Formula, System, Method, Remark, Stable charge state throughout the Si band gap [e]
Si dangling bond (backed by three Si) with added SH near the interface of nitrided SiO2 on Si(001), at a depth of 1.4 Å in the Si from interface 1, HSE06, one site in one model; shallow levels aren't counted; a lower structure may be missing; its depth differs with its charge, 0.00